Computed values

tetragonal AuCaCd3 (space group No. 107)
functional: r2SCAN
remark: without LO-TO splitting
highest zone-center phonon: 156 cm-1

MgZnSSe (space group Pm), +1.6% biaxial strain in the (001) plane
functional: PBEsol
remark: without LO-TO splitting
highest zone-center phonon: 343 cm-1

hexagonal CN2Zn (space group No. 194)
functional: LDA
remark: without LO-TO splitting
highest zone-center phonon: 2268 cm-1

C5H4N2O3S2 (space group P-1), at 1.5 GPa
functional: r2SCAN+D3(BJ)
remark: without LO-TO splitting
highest zone-center phonon: 3542 cm-1

orthorhombic Br2IPbRb (space group No. 36)
functional: PET-OMat-S (machine-learned potential)
remark: without LO-TO splitting
highest zone-center phonon: 132 cm-1

ScMnGe (space group I4/mmm)
functional: PBEsol
remark: without LO-TO splitting
highest zone-center phonon: 290 cm-1

trigonal AsB4P2Sb (space group No. 156)
functional: PET-OMat-S (machine-learned potential)
remark: without LO-TO splitting
highest zone-center phonon: 740 cm-1

tetragonal Co4Ir2NiRh (space group No. 123)
functional: rVV10
remark: doubtful; without LO-TO splitting
highest zone-center phonon: 247 cm-1

La2PtLi (space group Pmc21)
functional: PET-OMat-S (machine-learned potential)
remark: without LO-TO splitting
highest zone-center phonon: 357 cm-1

Pd5Ge (space group Cmme)
functional: PBEsol
remark: without LO-TO splitting
highest zone-center phonon: 241 cm-1

tetragonal ordered Sr2.5Ca0.5Al2 (space group No. 123)
functional: PET-OMat-S (machine-learned potential)
remark: without LO-TO splitting
highest zone-center phonon: 175 cm-1

Nb3WSe6 (space group R3)
functional: PET-OMAD-S (machine-learned potential)
remark: doubtful: it relaxed to a cell whose proportions differ from the given one's by over 8%; without LO-TO splitting
highest zone-center phonon: 279 cm-1